DFT results

## PtSi (platinum silicide) (I4/mcm), (101) face, thickness t = 8.0 Å
AM05 results
remark: doubtful: it includes the strain energy of another functional's geometry
surface formation energy: 1.61 J/m2

## ZrTaNb2 (P4/mmm), neutral Zr-on-Ta antisite, 32-atom cell
r²SCAN results
density of electronic states g(E) within roughly 0.4 eV on either side of the Fermi level: 1.399 states/eV per atom

## Hg3SeTe2(010) slab (Imm2), thickness t = 6.8 Å
LDA results
computed energy gap: 0.72 eV

## scandium palladium silicide Sc2PdSi2 (P4/mbm)
LDA results
density of electronic states g(E) within roughly 0.2 eV on either side of the Fermi level: 0.593 states/eV per atom

## PdAl (P213), Mg substituting for Al, 1 in 16
HSE06 results
density of electronic states g(E) within roughly 0.4 eV on either side of the Fermi level: 0.258 states/eV per atom

## Mg2Sc6CO (Fm-3m), neutral vacancy on the O sublattice, 40 atoms per supercell
HSE06 results
density of electronic states g(E) within roughly 0.4 eV on either side of the Fermi level: 0.556 states/eV per atom

## titanium vanadium carbide TiVC (I-42d)
MACE-MPA-0 (machine-learned potential) results
cell volume per atom: 12.0 Å³ per atom

## cesium potassium silver fluoride CsK3Ag4F12 (P422)
SevenNet-l3i5 (machine-learned potential) results
enthalpy of formation: -1.91 eV/atom

## intermetallic Zr3Co2PdAl3(10-10) slab (P-62m), thickness t = 12.0 Å
HSE06 results
computed energy gap: 0.00 eV

## hafnium tantalum nitride HfTaN2 (P-3m1), (10-10) face, thickness t = 7.7 Å
r2SCAN+SOC results
electron work function: 4.17 eV

## MgZn4S3Te2 (R3m), (11-20) surface, 8.0 Å film
OFR2 results
remark: doubtful: it includes the strain energy of another functional's geometry
surface formation energy: 0.25 J/m2

## magnesium scandium tantalum oxide MgScTaO5 (Amm2), N-on-O substitution (site 2 of 6), 1 in every 30 substituted
r2SCAN+rVV10 results
total magnetic moment per cell: 1 μ_B
largest local spin magnetic moment μ_spin: 0.632 μ_B

## half-Heusler TaCoSn, Pb-on-Sn substitution, 1 in every 8 substituted
r²SCAN results
energy of substitution: 1.10 eV

## LTO lanthanum cuprate, Ba-on-La substitution, 1 in every 8 substituted
vdW-DF2 results
density of electronic states g(E) within roughly 0.4 eV on either side of the Fermi level: 0.181 states/eV per atom

## cobalt silicide Co3Si2 (P-3m1), (0001) face, thickness t = 9.3 Å
GGA-PBEsol results
electron work function: 4.48 eV

## intermetallic BaMgAuGa2(010) slab (Imm2), thickness t = 11.4 Å
HSE06 results
computed energy gap: 0.00 eV